Computed values

## ZrB2 [No. 191], Mg impurity, element-rich limits at μ_i = μ_i(pure element) or where a vacancy formation energy reaches zero, other compounds neglected
r2SCAN meta-GGA results
remark: this method missed its lab check; may not be converged with the cell's size; this route is in doubt
equilibrium activation energy for diffusion by the Zr vacancy mechanism, relative to its most stable site (Zr-rich limit): 10.78 eV
B-rich equilibrium activation enthalpy of diffusion via V_Zr, with its most stable site as the zero of energy: 7.58 eV

## ZrSi2 [Cmcm], dissolved Ru, rich limits set by the pure elements or spontaneous vacancies, ignoring other compounds
PBEsol on r²SCAN geometries results
remark: the same calculation in r2SCAN missed its lab check
equilibrium activation energy for diffusion by the Zr vacancy mechanism, relative to its most stable site (Zr-rich limit): 10.58 eV
Si-rich equilibrium activation enthalpy of diffusion via V_Zr, with its most stable site as the zero of energy: 6.02 eV

## ZrC [No. 225], Cr impurity, element-rich limits at μ_i = μ_i(pure element) or where a vacancy formation energy reaches zero, other compounds neglected
PBEsol on r²SCAN geometries results
remark: the same calculation in r2SCAN missed its lab check; this route is in doubt
equilibrium activation energy for diffusion by the Zr vacancy mechanism, relative to its most stable site (Zr-rich limit): 11.02 eV
C-rich equilibrium activation enthalpy of diffusion via V_Zr, with its most stable site as the zero of energy: 10.05 eV